Computed values

Compound; System; Theory; Remark; Highest phonon wavenumber at q = 0 (without LO–TO splitting) [1/cm]
NaCl-type lanthanum arsenide; uniaxially strained by +1% along [111], zero transverse strain; PET-OMAD-S (machine-learned potential); without LO-TO splitting; 110